Computed values

infinite-layer LaNiO2 (-2.4% (001) biaxial strain, out-of-plane dimension fixed) was studied in DFT-PBEsol, where its lowest optical phonon frequency at Γ (imaginary shown as negative) equals 103.4 cm⁻¹. Ta2Hf5 (space group I4/mmm) was studied in DFT (r2SCAN), where its lowest optical phonon frequency at Γ (imaginary shown as negative) equals 51.97 cm⁻¹. Within DFT-PBEsol, tetragonal niobium arsenide (space group I41md) (+2.4% (100) biaxial strain, out-of-plane dimension fixed) is found to have a lowest optical phonon frequency at Γ (imaginary shown as negative) of 140.5 cm⁻¹. V6B3C (space group Amm2) was studied in MACE-MPA-0 (machine-learned potential), where its lowest optical phonon frequency at Γ (imaginary shown as negative) equals 130.6 cm⁻¹. orthorhombic N4V3W (space group Pmm2) was studied in DFT-PBEsol, where its lowest optical phonon frequency at Γ (imaginary shown as negative) equals 222.6 cm⁻¹, its dimensionless electron–phonon coupling λel-ph equals 0.131 and its electron mean free path at 300 K equals 17.47 nm. triclinic CdMg2S2Se4Zn3 (space group P1) (biaxial ε∥ = -4.5%, (100) plane) was studied in DFT (r2SCAN), where its lowest optical phonon frequency at Γ (imaginary shown as negative) equals 47.50 cm⁻¹. monoclinic As2BRb3 (space group C2/c) was studied in DFT (r2SCAN), where its lowest optical phonon frequency at Γ (imaginary shown as negative) equals 43.24 cm⁻¹. Ge5C (space group P21) (+4.5% uniaxial strain along [010], other dimensions held) was studied in DFT (r2SCAN), where its lowest optical phonon frequency at Γ (imaginary shown as negative) equals 58.14 cm⁻¹. monoclinic AsNbPTa (space group Pc) (biaxial ε∥ = +1%, (010) plane) was studied in SevenNet-l3i5 (machine-learned potential), where its lowest optical phonon frequency at Γ (imaginary shown as negative) equals 93.82 cm⁻¹. Within DFT (r2SCAN), monoclinic CuKMgS2 (space group P2/c) ([001], [010] shear strain component = +4.5%) is found to have a lowest optical phonon frequency at Γ (imaginary shown as negative) of 15.47 cm⁻¹, an ε∞ (isotropic average) of 4.012 and a mean long-wavelength refractive index of 2.003. Ta5W (space group P4/mmm) was studied in MACE-MPA-0 (machine-learned potential), where its lowest optical phonon frequency at Γ (imaginary shown as negative) equals 59.84 cm⁻¹. monoclinic BInN4Sc2 (space group Pm) was studied in DFT-PBEsol, where its lowest optical phonon frequency at Γ (imaginary shown as negative) equals -527.9 cm⁻¹. Within Tersoff (force field), monoclinic ordered Ge0.125Si0.875 (space group Cm) is found to have a lowest optical phonon frequency at Γ (imaginary shown as negative) of 143.0 cm⁻¹. tetragonal HNSr (space group I4mm) was studied in DFT-PBEsol, where its lowest optical phonon frequency at Γ (imaginary shown as negative) equals 211.0 cm⁻¹, its ε∞ (isotropic average) equals 4.709 and its mean long-wavelength refractive index equals 2.170. Within N12, tetragonal AlSiTi2 (space group P4/mmm) is found to have a lowest optical phonon frequency at Γ (imaginary shown as negative) of 275.6 cm⁻¹. Within GAM, rhombohedral As3Ga3InP (space group R3m) (uniaxially strained by +3% along [1-100]) is found to have a lowest optical phonon frequency at Γ (imaginary shown as negative) of 42.26 cm⁻¹. Within DFT-PBEsol, Sr2IrPtIn4 (space group Amm2) is found to have a lowest optical phonon frequency at Γ (imaginary shown as negative) of 69.33 cm⁻¹. AgAlGeSe4 (space group I-4) was studied in PET-OMat-S (machine-learned potential), where its lowest optical phonon frequency at Γ (imaginary shown as negative) equals 45.13 cm⁻¹, its average lattice thermal conductivity at 300 K equals 1.889 W/m·K, its κ_lat ⊥ c at 300 K equals 1.836 W/m·K, its κL,c(300 K) equals 1.996 W/m·K and its direction-averaged lattice contribution to the thermal conductivity at 300 K with every element isotopically pure equals 1.903 W/m·K. orthorhombic NbPt3Ta (space group Cmcm) was studied in hybrid DFT (HSE06), where its lowest optical phonon frequency at Γ (imaginary shown as negative) equals 69.07 cm⁻¹. trigonal AlAs2In5Sb4 (space group P3m1) was studied in DFT (r2SCAN), where its lowest optical phonon frequency at Γ (imaginary shown as negative) equals 25.45 cm⁻¹. HfSnO (space group P3m1) was studied in DFT (LDA), where its lowest optical phonon frequency at Γ (imaginary shown as negative) equals 63.70 cm⁻¹. rhombohedral AlB2FeO6 (space group R-3) was studied in HISS (remark: not the ground state), where its lowest optical phonon frequency at Γ (imaginary shown as negative) equals 261.9 cm⁻¹. Within DFT (r2SCAN), KScSSe (space group P3m1) is found to have a lowest optical phonon frequency at Γ (imaginary shown as negative) of 81.71 cm⁻¹. tetragonal AlMo2W (space group P42/mmc) was studied in DFT-PBEsol, where its lowest optical phonon frequency at Γ (imaginary shown as negative) equals 134.1 cm⁻¹, its ρph(300 K) in the ab plane equals 18.82 uOhm cm, its c-axis ρe-ph at 300 K equals 22.99 uOhm cm, its dimensionless electron–phonon coupling λel-ph equals 0.324 and its electron mean free path at 300 K equals 7.316 nm. Within DFT-PBEsol, tetragonal Al3CuN2S2 (space group P-4m2) is found to have a lowest optical phonon frequency at Γ (imaginary shown as negative) of 84.83 cm⁻¹. monoclinic I4In2Sr (space group C2/m) (under an applied pressure of 2 GPa) was studied in DFT-PBEsol, where its lowest optical phonon frequency at Γ (imaginary shown as negative) equals 28.00 cm⁻¹, its ε∞ (isotropic average) equals 6.535 and its mean long-wavelength refractive index equals 2.556. Within r2SCAN+D3(BJ), Sn3S5Se (space group P3m1) (on the lattice of V3S5Se) is found to have a lowest optical phonon frequency at Γ (imaginary shown as negative) of 27.35 cm⁻¹. Within DFT-PBEsol, hexagonal CsIrTe2 (space group P63/mmc) is found to have a lowest optical phonon frequency at Γ (imaginary shown as negative) of 26.39 cm⁻¹. TiPtS2Se2 (space group P3m1) (-2% uniaxial strain along [1-100]) was studied in r2SCAN+D3(BJ), where its lowest optical phonon frequency at Γ (imaginary shown as negative) equals 29.18 cm⁻¹. Within PET-MAD-S 1.6 (machine-learned potential), tetragonal N2SiSr (space group I-42d) is found to have a lowest optical phonon frequency at Γ (imaginary shown as negative) of 138.9 cm⁻¹. orthorhombic HfTa2W5 (space group Pmm2) was studied in PET-OMAD-S (machine-learned potential), where its lowest optical phonon frequency at Γ (imaginary shown as negative) equals 99.52 cm⁻¹. orthorhombic Ag2Cl3Cs (space group Immm) was studied in SevenNet-0+D3(BJ) (machine-learned potential), where its lowest optical phonon frequency at Γ (imaginary shown as negative) equals 24.18 cm⁻¹.